Calculations on the Co-Ag-Ni compound Co₄AgNi in P6̄m2 with DFT-PBEsol yield a volume per atom of 11.6 A^3/atom.

Calculations on Sc4Pt3Zn in P4/mmm with PET-OMat-S (machine-learned potential) yield a volume per atom of 18.2 A^3/atom.

Calculations on the beryllium osmium silicide BeOsSi in I4mm with SevenNet-l3i5+D3(BJ) (machine-learned potential) yield a volume per atom of 11.1 A^3/atom.

Calculations on ordered Hg₀.₄Cd₀.₆Se in R3m with DFT-PBEsol yield a volume per atom of 28.6 A^3/atom.

Calculations on the Hf-Zr-Ru-Sn compound Hf₂Zr₄RuSn₂ in Amm2 with MS-PBEl yield a volume per atom of 21.4 A^3/atom.

With DFT-PBEsol, we obtain for ordered Mn₈Sn₀.₅Ge₀.₅ in C2/m (under uniaxial strain of +1.2% in the [010] direction) a volume per atom of 11.1 A^3/atom.

With DFT-PBEsol, we obtain for the Ru-In-Sn compound Ru₆In₅Sn in Cmmm (-1% equibiaxial strain in (001)) a volume per atom of 16.0 A^3/atom.

Calculations on C4Cl3CoO4Ge in R3 with DFT (LDA) yield a volume per atom of 17.3 A^3/atom.

With SevenNet-l3i5 (machine-learned potential), we obtain for the iron silicide Fe₃Si₂ in R3̄m a volume per atom of 12.6 A^3/atom.

Calculations on CrMo4Ni in P3m1 with SevenNet-0 (machine-learned potential) yield a volume per atom of 14.3 A^3/atom.

Calculations on In₂Al₂PAs₃ in Cmm2 with PBEsol+D3(BJ) yield a volume per atom of 24.0 A^3/atom.

Calculations on InGa₂BSb₄ in R3m (at a pressure of 2 GPa) with DFT (r2SCAN) yield a volume per atom of 26.7 A^3/atom.

With HSE06+D3, we obtain for Sc2CI2 in R-3m (started as C2/m) a volume per atom of 23.3 A^3/atom.

Calculations on Cs2IrBr5 in P4/mmm with DFT (LDA) yield a volume per atom of 32.6 A^3/atom.

Calculations on V4N in Pm-3m with DFT-PBEsol yield a volume per atom of 11.7 A^3/atom.

With DFT-PBEsol, we obtain for the scandium bismuth selenide Sc₄BiSe₃ in Pmmm (under uniaxial strain of -1.2% in the [010] direction) a volume per atom of 21.1 A^3/atom.